{"formula": "Rb2AsPSe6", "sg": "Imm2", "xc": "hybrid DFT (HSE06)", "remark": "doubtful: the cell and its end members may not have kept one structure", "formation energy referenced to the Immm phases of RbPSe3 and RbAsSe3 [meV/atom]": 0.928}